DFT results

We ran MACE-MPA-0 (machine-learned potential) on monoclinic GeO$_8$SiSn$_2$ (No. 5) and found that its elastic Debye temperature is 282.0 K.
We ran HSE on the (11-20) surface plane of rhombohedral Co-Ag-Cu compound CoAgCu$_2$ (No. 160) (7.8 Å film) and found that its work function is 4.09 eV.
When the (010) surface of KBr2 (C2/m) (7.4 Å film) is calculated with HSEsol, the electron affinity is 3.51 eV.
When the (11-20) surface plane of trigonal AgInSe$_2$ (silver indium selenide) (No. 156) (4.3 Å film) is calculated with GGA-PBEsol, the surface energy is 0.20 J/m².
We ran HSE on the neutral hydrogen interstitial in trigonal Ag$_3$C$_6$CdKN$_6$ (No. 149) (34-atom cell) and found that its computed widest gap near the Fermi level is 2.098 eV, its computed gap between filled and empty levels is 1.495 eV, its net spin moment of the cell is 1 μB and its largest spin moment on one atom is 0.231 μB.
When the (110) surface plane of tetragonal Ta-Pd-Cu compound TaPd$_2$Cu (No. 123) (8.0 Å film) is calculated with r²SCAN (remark: doubtful), the density of states within about 0.2 eV of the Fermi level is 0.715 states/eV per atom.
We ran HSE on tetragonal Ti-Nb-Zn compound TiNbZn$_2$ (No. 123) and found that its density of states within about 0.4 eV of the Fermi level is 0.477 states/eV per atom.
When a boron-for-carbon substitution (site 3 of 5) in trigonal C$_5$Nb$_2$Si$_3$ (No. 156) (1 in 20) is calculated with HSE, the density of states within about 0.4 eV of the Fermi level is 0.253 states/eV per atom.